Within DFT-r2SCAN, cubic PaNiGe (space group F-43m) is found to have a formation enthalpy of -0.6 eV atom⁻¹.
cubic ZrB6 (space group Pm-3m) was studied in DFT-PBE, where its formation enthalpy equals 0.0 eV atom⁻¹.
Fe11O16 (space group C2) was studied in r2SCAN+U, where its formation enthalpy equals -1.6 eV atom⁻¹.
CrIBr2 (space group P1) was studied in r2SCAN+rVV10, where its formation enthalpy equals -0.9 eV atom⁻¹. In the lab, CrIBr2 (phase not stated) shows a formation enthalpy of -79 kcal/mol (298 K).